When cubic RbRuC3N3 (Fm-3m) is calculated with r2SCAN+rVV10, the mass density is 3.17 g/cm3, the ΔE vs. competing phases is 5 meV/atom and the cohesive energy is 5.83 eV/atom. When tetragonal SrKAs (P4/nmm) is calculated with r2SCAN+rVV10, the average volume per atom is 37.4 A^3/atom. We ran r2SCAN+U on triclinic V2Ni7O11 (P-1) and found that its mass density is 5.82 g/cm3 and its ΔE vs. competing phases is 71 meV/atom. Experiment gives AgNaF4 (KBrF4 type, I4/mcm) a density of 4.23 g/cm³ (powder, X-ray density). When monoclinic AgNaF4 (C2/m) is calculated with r2SCAN meta-GGA, the mass density is 3.94 g/cm3, the ΔE vs. competing phases is 26 meV/atom and the cohesive energy is 3.11 eV/atom. We ran DFT (PBE) on Y2Cu5Be12 (Cm) and found that its bulk modulus B is 112 GPa. When Ba2RuO3(BO3) (P-421m) is calculated with r2SCAN meta-GGA, the mass density is 6.10 g/cm3, the ΔE vs. competing phases is 53 meV/atom and the cohesive energy is 5.72 eV/atom. When monoclinic Ni2Hf3ScSi4 (Cm) is calculated with r2SCAN meta-GGA, the shear modulus G is 94.2 GPa and the Young's modulus E is 237 GPa. When monoclinic AgTiP2O8 (C2/m) is calculated with r2SCAN meta-GGA, the maximum magnetic moment on an individual atom is 0.46 μ_B, the saturation magnetization is 0.00 T and the lowest energy among non-FM spin configurations, referenced to FM is -10 meV per magnetic atom. We ran r2SCAN meta-GGA on orthorhombic Re3NbHf2 (Ama2) and found that its mass density is 15.72 g/cm3, its ΔE vs. competing phases is -11 meV/atom, its cohesive energy is 7.36 eV/atom and its electronic density of states at the Fermi level N(E_F) is 0.57 per eV per atom. We ran HSEsol on monoclinic La2BrCl2 (C2/m) and found that its total magnetic moment per atom is 0.00 μB/atom. We ran r2SCAN+U+rVV10 on rhombohedral LiVO6H6 (R3) and found that its mass density is 2.56 g/cm3 and its ΔE vs. competing phases is 100 meV/atom. When tetragonal Zn5AgRh4 (P4/m) is calculated with r2SCAN meta-GGA, the shear modulus G is 73 GPa and the Young's modulus E is 193 GPa.